compound; space group; method; bulk modulus [GPa]
MgAg2SnS4; I-42m; PBEsol; 61
KBaSrO6I; R3, rhombohedral; PBEsol; 47
KNaSe6At2; R3, rhombohedral; PET-MAD-S 1.6 (machine-learned potential); 8
Zr3STe5; P3m1; r2SCAN+rVV10; 28
Ca2Zn2Sb2O; P63/mmc, hexagonal; PET-OMAD-S (machine-learned potential); 57
Mg2Ti2Pd; I4/mmm, tetragonal; PET-OMAD-S (machine-learned potential); 72
NaSr2InI4Br2; P1; MACE-MPA-0 (machine-learned potential); 15
CoNiP; P4/nmm; PBEsol; 227